Formula; Symmetry; Method; Result
La2Pt5Cu5; Pmmm, no. 47; DFT-r2SCAN; "La 5d PDOS at E_F (states/eV/La atom) 0.53; La 4f PDOS at E_F (states/eV/La atom) 0.057; Pt 5d PDOS at E_F (states/eV/Pt atom) 0.28; Cu 3d PDOS at E_F (states/eV/Cu atom) 0.11"
La3NiZn; C2/m, no. 12; DFT-r2SCAN; "La 5d PDOS at E_F (states/eV/La atom) 0.87; La 4f PDOS at E_F (states/eV/La atom) 0.10; Ni 3d PDOS at E_F (states/eV/Ni atom) 0.34; Zn 3d PDOS at E_F (states/eV/Zn atom) 0.012"
CaMg6Cu6; Immm; DFT-r2SCAN; "Ca 3d PDOS at E_F (states/eV/Ca atom) 0.75; Cu 3d PDOS at E_F (states/eV/Cu atom) 0.078"
CaGaGe3; P2_1/m, no. 11; DFT-r2SCAN; "Ca 3d PDOS at E_F (states/eV/Ca atom) 0.19; Ga 4s PDOS at E_F (states/eV/Ga atom) 0.032; Ga 4p PDOS at E_F (states/eV/Ga atom) 0.069; Ge 4s PDOS at E_F (states/eV/Ge atom) 0.025; Ge 4p PDOS at E_F (states/eV/Ge atom) 0.20"
Ca2PdAg3; Cm; DFT-r2SCAN; "Ca 3d PDOS at E_F (states/eV/Ca atom) 0.31; Pd 4d PDOS at E_F (states/eV/Pd atom) 0.13; Ag 4d PDOS at E_F (states/eV/Ag atom) 0.029"
ZrTiCSe; P6_3mc, no. 186; DFT-r2SCAN; "Zr 4d PDOS at E_F (states/eV/Zr atom) 0.31; Ti 3d PDOS at E_F (states/eV/Ti atom) 0.53; C 2p PDOS at E_F (states/eV/C atom) 0.026; Se 4p PDOS at E_F (states/eV/Se atom) 0.027"
TmNiGe; Pnma, no. 62; DFT-r2SCAN; "Tm 5d PDOS at E_F (states/eV/Tm atom) 0.45; Ni 3d PDOS at E_F (states/eV/Ni atom) 0.55; Ge 4s PDOS at E_F (states/eV/Ge atom) 0.018; Ge 4p PDOS at E_F (states/eV/Ge atom) 0.38"
Sr2AuZn4Ge3; P-4m2, no. 115; DFT-r2SCAN; "Sr 4d PDOS at E_F (states/eV/Sr atom) 0.33; Au 5d PDOS at E_F (states/eV/Au atom) 0.067; Zn 3d PDOS at E_F (states/eV/Zn atom) 0.012; Ge 4s PDOS at E_F (states/eV/Ge atom) 0.019; Ge 4p PDOS at E_F (states/eV/Ge atom) 0.38"